DFT results

formula, space group, system, functional, remark, result
monoclinic ordered WSe0.5Te1.5, "C2/m, #12", "isolated sheet, thickness of 2 layers", HSE06@PBE, -, calculated minimum direct band gap 1.539 eV
D0a Cu3Al, -, "(100) surface, 4.2-Å-thick slab", r2SCAN, doubtful: it includes the strain energy of another functional's geometry, E_surf 1.49 J/m²
tetragonal ordered Hf0.5Zr0.5N, "P4/mmm, #123", -, PET-OMat-S (machine-learned potential), -, K0 247 GPa
epsilon-titanium(II) hydride, -, "(101) surface, 10.1-Å-thick slab", LDA, -, electronic density of states near the Fermi level (within about 0.2 eV) 0.540 states/eV per atom